{"formula": "Fe5Co2Ni5", "sg": "C2/m", "xc": "r²SCAN", "atomic volume [Å^3/atom]": 11.2}
{"formula": "Mg4Bi3", "sg": "I-43d, cubic", "case": "neutral missing Bi atom (v_Bi), 28-atom host supercell, Bi-rich regime", "xc": "r²SCAN", "defect formation energy [eV]": 0.14}
{"formula": "ScAu5", "sg": "P-62m, hexagonal", "xc": "HSE06", "calculated bandgap [eV]": 0.00}
{"formula": "TiSe", "sg": "P-6m2, hexagonal", "case": "(11-20) slab, d_slab = 11.8 Å", "xc": "HISS", "calculated bandgap [eV]": 0.00}